Calculated properties

crystal & case & method & remark & result \\
\hline
cubic scandium sesquioxide & nearest-neighbor Va$_{\mathrm{Sc}}$–F$_{\mathrm{O}}$ pair, charge -2, on the Sc site with 6 O at 2.12 Å, atom: Sc with 5 O at 1.97 to 2.18 Å and 1 F at 2.24 Å, 2.2 Å from the defect & PBEsol ΔSCF on r²SCAN geometries & such values missed their lab check, which had only other elements & Sc 2p core-level shift relative to the same site in the perfect crystal -0.44 eV; Sc 2p BE shift referenced to the mean over Sc sites in the pristine host -0.46 eV \\
4H-carborundum & nearest-neighbor O$_{\mathrm{i}}$–Sc$_{\mathrm{Si}}$ pair, 4H polytype, charge -3, on the Si site with 4 C at 1.88 to 1.89 Å, atom: Sc with 1 O at 1.98 Å and 4 C at 2.15 to 2.23 Å, part of the defect & r²SCAN ΔSCF & such values missed their lab check, which had only other elements & Sc 2p XPS chemical shift vs. Sc on the Si site (q = -1) -0.90 eV; Sc 2p initial-state CLS vs. Sc_Si (q = -1) -0.89 eV; final-state contribution to the Sc 2p core-level shift relative to Sc on the Si site in charge state -1 -0.01 eV \\